cubic RhAsS (P213, no. 198) / r2SCAN (remark: without LO-TO splitting) / highest phonon wavenumber at q = 0 (without LO–TO splitting) 383 cm⁻¹
cubic Li2MgGa (F-43m, no. 216) / r²SCAN, from the optical spectrum / plasma frequency of the Drude term 6.42 eV
tetragonal ordered Na0.25Li0.75H (P4/mmm, no. 123), temperature: 600, bands: hse06, doping: 20 / Boltzmann transport with scattering in proportion to the density of states (r²SCAN's bands fitted to HSE06's, with spin-orbit coupling) / Seebeck coefficient at 600 K and an electron concentration of 10²⁰ cm⁻³ with a scattering rate proportional to the density of states -180 uV/K / Seebeck coefficient at 600 K and a hole concentration of 10²⁰ cm⁻³ (scattering rate proportional to the DOS) 247 uV/K
rhombohedral BeB2O4 (R-3, no. 148) / r2SCAN / average volume per atom 7 Å3/atom
trigonal LiPtBi2 (P-3m1, no. 164) / r2SCAN / calculated energy band gap 0.0 eV
trigonal Mg2TiPd3 (P-3m1, no. 164) / PBEsol / density 7.43 g/cm3 / density of states at the Fermi level 0.73 per eV per atom
Cd3Si8C8 (P3m1) / PBEsol / magnetic moment per atom 0.0 μB per atom
trigonal Sb2Te3 (P-3m1, no. 164) / r²SCAN+D4 / magnetic moment per atom 0.0 μB per atom
rhombohedral CuCdCl3 (R-3c, no. 167) / r²SCAN+rVV10 / magnetic moment per atom 0.0 μB per atom
cubic Ca3In (Pm-3m, no. 221) / r²SCAN, from the optical spectrum / plasma frequency of the Drude term 2.70 eV
SrSnP2Se6 (P21) / r²SCAN+rVV10 / static dielectric constant ε_0 22
trigonal NaYCu2As2 (P-3m1, no. 164) / r2SCAN / average volume per atom 19 Å3/atom
rhombohedral Li2MgIrGe (R3m, no. 160) / r2SCAN / average volume per atom 15 Å3/atom
monoclinic Sr2Mg7As6 (P2/m, no. 10) / HSE06 / calculated smallest valence-to-conduction band separation at the same k-point 1.88 eV
trigonal HfSeS (P-3m1, no. 164), temperature: 300 / Boltzmann equation in r²SCAN+D4 / lattice thermal conductivity (κ_xx + κ_yy + κ_zz)/3 at 300 K (r2SCAN, BTE) 9.18 W/m·K
Rb7Au3O2 (I4/mmm) / r²SCAN+rVV10 / average volume per atom 34 Å3/atom